Simulation summary

Task: estimate the r2SCAN+rVV10 result for La2Ni2Si (space group Immm) (partner: Ru(0001), face: (0 1 1)).
Answer: interfacial adhesion work W$_{adh}$ with Ru(0001) at the r²SCAN+rVV10 level 3.07 J/m², wetting ratio W$_{ad}$/2γ with Ru(0001) (r²SCAN+rVV10) 0.476 and interface energy with Ru(0001) (r2SCAN+rVV10) 1.38 J/m²